First-principles data

LaRhGa6 (P4/mmm), neutral gallium vacancy defect (5-fold site), 32 atoms/cell by r²SCAN => mean outward relaxation of the nearest neighbours around the defect -0.163 Å, max. displacement of host atoms 0.310 Å
NaSr2Ta3O9 (P-3m1), neutral oxygen vacancy defect (5-fold site), 30 atoms/cell by r²SCAN => mean outward relaxation of the nearest neighbours around the defect -0.067 Å, max. displacement of host atoms 0.164 Å
Zn6Se5Te (P31m), neutral zinc vacancy defect (site 2 of 3), 36 atoms/cell by r²SCAN => mean outward relaxation of the nearest neighbours around the defect -0.065 Å, max. displacement of host atoms 0.120 Å
ZrTiGe2O8 (P2), neutral germanium vacancy defect (site 2 of 2), 24 atoms/cell by r²SCAN => mean outward relaxation of the nearest neighbours around the defect 0.225 Å, max. displacement of host atoms 0.599 Å
Ag2Cu2Al (P3m1), neutral Ag vacancy (next to 6 Ag and 6 Cu), 40-atom cell by r²SCAN => mean outward relaxation of the nearest neighbours around the defect -0.028 Å, max. displacement of host atoms 0.062 Å
Zn6SeTe5 (Pm), neutral zinc vacancy defect (site 2 of 6), 24 atoms/cell by r²SCAN => mean outward relaxation of the nearest neighbours around the defect -0.098 Å, max. displacement of host atoms 0.160 Å
Cd2Hg3Se2Te3 (Cm), neutral tellurium vacancy defect (next to 4 Cd), 30 atoms/cell by r²SCAN => mean outward relaxation of the nearest neighbours around the defect -0.189 Å, max. displacement of host atoms 0.867 Å
Mg4In2N (I41/amd), neutral nitrogen vacancy defect, 28 atoms/cell by r²SCAN => mean outward relaxation of the nearest neighbours around the defect 0.064 Å, max. displacement of host atoms 0.085 Å
AgInS2 (R3m), neutral In vacancy, 28-atom cell by r²SCAN => mean outward relaxation of the nearest neighbours around the defect -0.078 Å, max. displacement of host atoms 0.799 Å
Cd7ZnS5Se3 (P3m1), neutral cadmium vacancy defect (site 3 of 7), 48 atoms/cell by r²SCAN => mean outward relaxation of the nearest neighbours around the defect -0.071 Å, max. displacement of host atoms 0.154 Å
SnSi4C (Imm2), neutral Si-on-C antisite, 30-atom cell by r²SCAN => mean outward relaxation of the nearest neighbours around the defect 0.325 Å, max. displacement of host atoms 0.378 Å
PbCd3Se2Te2 (Pm), neutral Cd vacancy (site 1 of 3), 32-atom cell by HSE => mean outward relaxation of the nearest neighbours around the defect -0.348 Å, max. displacement of host atoms 1.235 Å
NaScBi2O6 (R3), neutral scandium on the bismuth site (site 2 of 2), 30 atoms/cell by HSE => mean outward relaxation of the nearest neighbours around the defect -0.189 Å, max. displacement of host atoms 0.251 Å
Hf2SnGeO8 (Cmm2), neutral germanium on the tin site, 48 atoms/cell by HSE => mean outward relaxation of the nearest neighbours around the defect -0.120 Å, max. displacement of host atoms 0.133 Å
HfMnIr2 (Pmmm), neutral hafnium vacancy defect, 32 atoms/cell by r²SCAN => mean outward relaxation of the nearest neighbours around the defect -0.072 Å, max. displacement of host atoms 0.124 Å
Ca2ZrPd9 (P4/mmm), neutral Ca vacancy, 24-atom cell by r²SCAN => mean outward relaxation of the nearest neighbours around the defect -0.080 Å, max. displacement of host atoms 0.145 Å
CrGeO4 (I41md), neutral oxygen vacancy defect (next to 2 Cr and 1 Ge), 36 atoms/cell by r²SCAN => mean outward relaxation of the nearest neighbours around the defect 0.213 Å, max. displacement of host atoms 0.272 Å
La2RuIrP2O2 (P-4m2), neutral iridium vacancy defect, 32 atoms/cell by r²SCAN => mean outward relaxation of the nearest neighbours around the defect -0.139 Å, max. displacement of host atoms 0.153 Å
W2TiMoS8 (P3m1), neutral sulfur vacancy defect (site 6 of 8), 48 atoms/cell by r2SCAN+D3(BJ) => mean outward relaxation of the nearest neighbours around the defect -0.039 Å, max. displacement of host atoms 0.044 Å
RbK4CuO2Se (P4/mmm), neutral copper vacancy defect, 36 atoms/cell by GGA-PBEsol => mean outward relaxation of the nearest neighbours around the defect 0.167 Å, max. displacement of host atoms 0.167 Å
Zr4TiZn (Cmmm), neutral zirconium vacancy defect (site 1 of 2), 36 atoms/cell by r²SCAN => mean outward relaxation of the nearest neighbours around the defect -0.021 Å, max. displacement of host atoms 0.315 Å
CsNa2As (Pmmn), neutral sodium vacancy defect, 32 atoms/cell by r²SCAN => mean outward relaxation of the nearest neighbours around the defect -0.209 Å, max. displacement of host atoms 0.753 Å
TiPtS3Se (Cm), neutral sulfur vacancy defect (site 2 of 3), 36 atoms/cell by r2SCAN+D3(BJ) => mean outward relaxation of the nearest neighbours around the defect 0.138 Å, max. displacement of host atoms 0.344 Å
ScZr2Fe (P4mm), neutral Zr-on-Fe antisite, 32-atom cell by r²SCAN => mean outward relaxation of the nearest neighbours around the defect 0.195 Å, max. displacement of host atoms 0.362 Å